1. trigonal ordered Sc0.5In0.5N (space group P3m1), (0001)-plane biaxial strain: -1%: PBEsol on HSE06 bands + SOC (remark: doubtful) hole mobility at 300 K (normal to the strained plane) 0.210 cm²/(V s)